Simulation summary

According to ωB97M-V//ωB97X-D3(BJ), the gas-phase ligand exchange Rh(CH2CHCHCH2)Cp + AlCl3 → Rh(CH2CHCHCH2)Cl + AlCpCl2 (remark: not checked against measurements) has an enthalpy of reaction at 298 K of 148.8 kJ/mol, a Gibbs free energy of the products relative to the reactants at 100 °C and 1 bar of 136.5 kJ/mol, a Gibbs free energy of the products relative to the reactants at 200 °C and 1 bar of 133.6 kJ/mol, a Gibbs free energy of the products relative to the reactants at 300 °C and 1 bar of 130.9 kJ/mol and a Gibbs free energy of the products relative to the reactants at 400 °C and 1 bar of 128.3 kJ/mol.
At the r2SCAN-D4//ωB97X-D3(BJ) level, the gas-phase ligand exchange PtCl2(CO)2 + AlI3 → PtClI(CO)2 + AlClI2 (remark: not checked against measurements) shows an enthalpy of reaction at 298 K of -45.1 kJ/mol.
According to r2SCAN-D4//PBE0-D3(BJ), the gas-phase reaction InMe2(OiPr) + NH3 → InMe2(NH2) + iPrOH (remark: not checked against measurements) has a reaction enthalpy at 298 K of 31.2 kJ/mol.
According to PBE0-D3(BJ), the gas-phase reaction Sc(NEtMe)3 → Sc(NHMe)(NEtMe)2 + C2H4 (remark: not checked against measurements) has a reaction enthalpy at 298 K of 95.5 kJ/mol and a reaction entropy ΔS$_{r}$ (298 K, 1 bar) of 175 J/(mol K).
According to ωB97M(2)//PBE0-D3(BJ), the gas-phase reaction SiH2Me2 + HF → SiHMe2F + H2 has a reaction enthalpy at 298 K of -132.3 kJ/mol.
According to ωB97M(2)//PBE0-D3(BJ), the gas-phase reaction TiCl4 + HF → TiFCl3 + HCl (remark: not checked against measurements) has a reaction enthalpy at 298 K of -20.9 kJ/mol.
At the ωB97M-V//ωB97X-D3(BJ) level, the abstraction reaction Si(CH$_{3}$)$_{4}$ + OH → Si(CH$_{2}$)(CH$_{3}$)$_{3}$ + H$_{2}$O in the gas phase shows an enthalpy of reaction at 298 K of -64.8 kJ/mol, a Gibbs free energy of the products relative to the reactants at 100 °C and 1 bar of -78.7 kJ/mol, a Gibbs free energy of the products relative to the reactants at 200 °C and 1 bar of -82.2 kJ/mol, a Gibbs free energy of the products relative to the reactants at 300 °C and 1 bar of -85.6 kJ/mol and a Gibbs free energy of the products relative to the reactants at 400 °C and 1 bar of -88.9 kJ/mol.
According to PBE0-D3(BJ), the gas-phase reaction Al(OtBu)3 + H2O → Al(OH)(OtBu)2 + tBuOH (remark: not checked against measurements) has a reaction enthalpy at 298 K of 4.2 kJ/mol and a reaction entropy ΔS$_{r}$ (298 K, 1 bar) of 43 J/(mol K).
According to PBE0-D3(BJ)//ωB97X-D3(BJ), gas-phase ligand exchange between Si(CH$_{3}$)$_{4}$ and Si$_{2}$H$_{6}$ to form SiH(CH$_{3}$)$_{3}$ and CH$_{3}$SiH$_{2}$SiH$_{3}$ (remark: not checked against measurements) has an enthalpy of reaction at 298 K of 6.3 kJ/mol.
At the CCSD(T)//PBE0-D3(BJ) level, the gas-phase reaction Ru(C2H5)Cp(CO)2 → Ru(C2H5)Cp(CO) + CO (remark: the same calculation in ωB97M-V missed its lab check) shows a reaction enthalpy at 298 K of 140.3 kJ/mol.
According to ωB97M-V//PBE0-D3(BJ), the gas-phase reaction Zn(OMe)2 + H2O → Zn(OH)(OMe) + MeOH (remark: not checked against measurements) has a reaction enthalpy at 298 K of -7.9 kJ/mol, a G(products) − G(reactants) at 298 K and 1 bar of -14 kJ/mol, a G(products) − G(reactants) at 500 K and 1 bar of -19 kJ/mol and a G(products) − G(reactants) at 700 K and 1 bar of -25 kJ/mol.
At the r2SCAN+rVV10//PBE0-D3(BJ) level, the gas-phase reaction Al(CH3CH(CH3)O)(N(CH3)2)2 → Al(CH3CH(CH2)O)(N(CH3)2) + HN(CH3)2 (remark: not checked against measurements) shows a reaction enthalpy at 298 K of 175.2 kJ/mol.
According to r2SCAN-D4//PBE0-D3(BJ), the gas-phase reaction Ta(iBu)F4 → TaHF4 + Me2C=CH2 (remark: not checked against measurements) has a reaction enthalpy at 298 K of 125.9 kJ/mol.
According to PBE0-D3(BJ), the gas-phase reaction MoO2Br2 + SiH4 → MoO2HBr + SiH3Br (remark: not checked against measurements) has a reaction enthalpy at 298 K of 57.1 kJ/mol and a reaction entropy ΔS$_{r}$ (298 K, 1 bar) of 25 J/(mol K).
At the ωB97M-V//PBE0-D3(BJ) level, the gas-phase reaction Cu(dmap)2 + H2 → CuH(dmap) + Hdmap (dmap: 1-dimethylamino-2-propoxo) (remark: not checked against measurements) shows a reaction enthalpy at 298 K of 122.8 kJ/mol, a G(products) − G(reactants) at 298 K and 1 bar of 95 kJ/mol, a G(products) − G(reactants) at 500 K and 1 bar of 75 kJ/mol and a G(products) − G(reactants) at 700 K and 1 bar of 57 kJ/mol.
At the CCSD(T)//PBE0-D3(BJ) level, the gas-phase reaction Ca(OMe)2 → CaH(OMe) + HCHO (remark: not checked against measurements) shows a reaction enthalpy at 298 K of 246.1 kJ/mol.
At the PBE0-D3(BJ)//ωB97X-D3(BJ) level, the gas-phase reaction Si(CH3)3(NHSi(CH3)3) + Si(O)(OSiH3)3 → Si(CH2)(CH3)2(NHSi(CH3)3) + Si(OH)(OSiH3)3 (second reactant: a molecular model of a non-bridging oxygen, which is an Si-O radical; surface modeled: silica) (remark: not checked against measurements) shows an enthalpy of reaction at 298 K of -84.0 kJ/mol.
At the rev-vdW-DF2//PBE0-D3(BJ) level, the gas-phase reaction cyclo[CH(CH3)CH2CH2CH2CH2CH2] → cyclo[C(CH3)CH2CH2CH2CH2CH2] + H (remark: not checked against measurements) shows a reaction enthalpy at 298 K of 394.2 kJ/mol.
According to r2SCAN-D4//PBE0-D3(BJ), the gas-phase reaction Ti(OiPr)4 + NH3 → Ti(NH2)(OiPr)3 + iPrOH (remark: not checked against measurements) has a reaction enthalpy at 298 K of 76.8 kJ/mol.
At the r2SCAN-D4//PBE0-D3(BJ) level, the gas-phase reaction Al(Me-amd)(C2H5)2 → Al(Me-amd)(C2H5)(CH2) + CH3 (Me-amd: N,N'-dimethylacetamidinate) (remark: not checked against measurements) shows a reaction enthalpy at 298 K of 315.7 kJ/mol.
At the r2SCAN-D4//PBE0-D3(BJ) level, the gas-phase reaction CoCp(C2H4)2 + NH3 → Co(NH2)(C2H4)2 + CpH (remark: not checked against measurements) shows a reaction enthalpy at 298 K of 148.6 kJ/mol.
At the optB88-vdW//PBE0-D3(BJ) level, the gas-phase reaction CH3C(CH2)NCH2 → CH2CCH2 + CH2NH (remark: not checked against measurements) shows a reaction enthalpy at 298 K of 138.6 kJ/mol.
According to ωB97M-V//PBE0-D3(BJ), the gas-phase reaction MoO2HCl → MoO2 + HCl (remark: not checked against measurements) has a reaction enthalpy at 298 K of 300.0 kJ/mol, a G(products) − G(reactants) at 298 K and 1 bar of 256 kJ/mol, a G(products) − G(reactants) at 500 K and 1 bar of 226 kJ/mol and a G(products) − G(reactants) at 700 K and 1 bar of 197 kJ/mol.
According to r2SCAN-D4//ωB97X-D3(BJ), the gas-phase abstraction Ni(dmap)2 + OH → Ni(CH3N(CH3)CH2CH(CH2)O)(dmap) + H2O (dmap: 1-dimethylamino-2-propoxide) (remark: the same calculation in ωB97M-V missed its lab check on transition metals' reaction enthalpies) has an enthalpy of reaction at 298 K of -71.2 kJ/mol.